Computed values

GeS4V (I4_1md, No. 109) by BEEF-vdW -> density of states within about 0.4 eV of the Fermi level 0.465 states/eV per atom
As2CaGeO8 (C2/m, No. 12) by DFT-HSE06 -> computed band gap 4.74 eV
Ag2CdGeSe2Te2 (C2, No. 5) by MACE-MPA-0 (machine-learned potential) -> energy of formation -0.27 eV per atom
Ba3O2S (P-3m1) by DFT-HSE06 -> computed smallest direct gap 3.162 eV
Bi2In2S3O3 (P1) by DFT-PBEsol -> mean electron mass 0.45 electron masses
CPb5Si2 (P3m1, No. 156) by DFT-PBEsol -> volume 26.1 Å³ per atom
CdZn3Se3Te (Cm), +1.5% uniaxial strain along [001] by MACE-MPA-0 (machine-learned potential) -> volume 26.9 Å³ per atom
CdSnSTe (Pmm2), on the lattice of CdHgSTe by PBEsol+D3(BJ) -> density of states within about 0.2 eV of the Fermi level 0.150 states/eV per atom
S2SnSr (R-3m, No. 166) by DFT-PBEsol (remark: doubtful) -> static permittivity 41.5
beta-AuTi3 by DFT-PBEsol (remark: without LO-TO splitting) -> top optical phonon 314 cm⁻¹
Ba2SrNa (P4mm) by PET-MAD-S 1.6 (machine-learned potential) -> shear modulus (Hill average) 6.23 GPa, Young's modulus (Hill average) 14.98 GPa, Poisson's ratio (Hill average) 0.203, longitudinal speed of sound in a polycrystal 2.419 km/s, transverse speed of sound in a polycrystal 1.477 km/s, elastic Debye temperature 126.9 K
lithium phosphate (I-42m, No. 121) by DFT-r2SCAN -> mean electron mass 0.61 electron masses